First-principles data

CdCu2SiSeS3 (No. 8) by strained cells' stresses (r²SCAN) -> longitudinal modulus used as AMSET input 117 GPa
InCdPS (No. 160) by strained cells' stresses (r²SCAN+rVV10) -> longitudinal modulus used as AMSET input 100 GPa
AlKSb4 (No. 62) by strained cells' stresses (r²SCAN+rVV10) -> longitudinal modulus used as AMSET input 50 GPa
Y4Zr3O12 (P-1) by strained cells' stresses (r²SCAN) -> longitudinal modulus used as AMSET input 278 GPa
Cu2CdSiTeS3 (Cm) by strained cells' stresses (r²SCAN) -> longitudinal modulus used as AMSET input 109 GPa
changchengite (IrBiS) by strained cells' stresses (r²SCAN+rVV10) -> longitudinal modulus used as AMSET input 255 GPa
Al2Te2Se (No. 9), temperature: 600, carriers: electrons, doping: 19 by strained cells' stresses (r²SCAN+rVV10) -> longitudinal modulus used as AMSET input 56 GPa
Cd5OS4 (No. 119) by strained cells' stresses (r²SCAN+rVV10) -> longitudinal modulus used as AMSET input 89 GPa